Simulation summary

Calculations on an unsupported (001) nanosheet comprising 6 cationic layers of orthorhombic Pca21-HfO2 (polar direction c, N-for-O substitution on the positive side and F-for-O on the negative side, each at 1 per 26 Å²) with r2SCAN+rVV10 (remark: not checked against measurements; the k-mesh can miss a band edge) yield an ionisation potential at the positive polar surface of 7.04 eV, an ionization energy (IE) at the face with negative polarization charge of 7.37 eV, a χ (P⁺ surface) of 3.25 eV, an electron affinity (EA) on the face with negative polarisation charge of 3.58 eV and a calculated bandgap energy (counting any surface states) of 3.8 eV.

Calculations on an unsupported (111) nanosheet comprising 2 cationic layers of orthorhombic Pca21-Hf0.5Zr0.5O2 (1 × (F⁻ adsorbate on the positive side, substitutional F at an O site on the negative side) per 45 Å² cell, Hf and Zr occupying alternate planes, polar along c) with HSE06 on r2SCAN+rVV10 geometries (remark: not checked against measurements; the k-mesh can miss a band edge) yield an ionisation potential at the positive polar surface of 8.31 eV, an ionization energy (IE) at the face with negative polarization charge of 7.73 eV, a χ (P⁺ surface) of 2.96 eV, an electron affinity (EA) on the face with negative polarisation charge of 2.38 eV and a calculated bandgap energy (counting any surface states) of 5.3 eV.

With HSE06 on r2SCAN+rVV10 geometries, we obtain for a free-standing (001) slab of monoclinic (P21/c) ZrO2 with 6 cation layers (HCl coverage of 2 per 27 Å² on each side) (remark: not checked against measurements; sensitive to the arrangement of H; the k-mesh can miss a band edge) a mean IE of the two faces of 8.76 eV, a χ (mean of both faces) of 4.37 eV and a calculated bandgap energy (counting any surface states) of 4.4 eV.